DFT results

An O atom (bonded to 1 In, 1 Ga and 2 Zn; 3.96 Å from the defect) at interstitial H (charge +1; as a hydroxyl; nearest metals Ga at 2.4 Å, Ga at 2.5 Å, Zn at 2.7 Å, Ga at 3.0 Å and Ga at 3.1 Å) in glassy InGaZnO4 was studied in r²SCAN (remark: not checked against measurements; a learned potential made the glass; without the cell's charged background, about 0.2 eV higher per unit of positive charge; with the core hole its sign may differ), where its ΔE_B(O 1s, initial state) with respect to the pristine-film O average equals 0.84 eV and its initial-state ΔBE(O 1s) vs. the same atom without the defect equals 0.05 eV.